First-principles data

compound & space group & case & theory & remark & result & lab value \\
\hline
ordered Mg0.4Hg0.2Zn0.4Te & No. 160 & under an applied pressure of 1 GPa & HSE06 & - & volumetric strain -2.284 % & - \\
ZnSbTe & No. 31 & - & r2SCAN & - & calculated band gap 0.00 eV & - \\
GaMnSi & No. 139 & (001) plane strained biaxially by -2% & WC & - & calculated band gap 0.00 eV & - \\
aluminum monotelluride & No. 225 & - & PBEsol & - & N(E) within ~0.2 eV of EF 0.437 states/eV per atom; average vF 10.01 10⁵ m/s & - \\
Tl2ZnSe4 & No. 121 & - & LDA & - & average volume per atom 26.8 Å^3/atom & - \\
Ga6P2As3Sb & No. 115 & +3% biaxial strain parallel to (001), zero out-of-plane strain & B3PW91 & - & calculated band gap 1.15 eV & - \\
Au2AgLa & No. 139 & - & r2SCAN & - & enthalpy of formation -0.62 eV atom⁻¹ & - \\
CsLi2F3 & I4/mmm & - & SevenNet-l3i5 (machine-learned potential) & - & enthalpy of formation -2.83 eV atom⁻¹ & - \\
ordered Mg0.5Cd0.5S0.75Se0.25 & No. 160 & - & HSE06 & - & cell parameter a 4.128 Å; c lattice constant 40.51 Å; crystallographic density Dx 3.737 g/cm³; average nearest-neighbor distance 2.504 Å & - \\
In3BP4 & No. 115 & - & PET-OMAD-S (machine-learned potential) & - & average volume per atom 21.3 Å^3/atom & - \\
Lu2O2Te & No. 164 & - & HSE06 & without LO-TO splitting & highest-frequency Γ mode without LO–TO splitting 479 cm⁻¹ & - \\
titanium trialuminide & No. 2 & - & optB86b-vdW & - & calculated band gap 0.00 eV & TiAl3 (phase not stated): band gap 0 eV (metallic, no gap) \\
hexagonal tantalum diboride & - & - & HSE06 & - & N(E) within ~0.4 eV of EF 0.288 states/eV per atom & - \\
AuHfTi & No. 129 & - & PBEsol & without LO-TO splitting & highest-frequency Γ mode without LO–TO splitting 234 cm⁻¹ & - \\
Ir2ZrCa & No. 123 & - & r2SCAN & doubtful & N(E) within ~0.2 eV of EF 0.366 states/eV per atom; average vF 5.635 10⁵ m/s & - \\
Al3P2As & No. 44 & - & LDA & - & enthalpy of formation -0.56 eV atom⁻¹ & - \\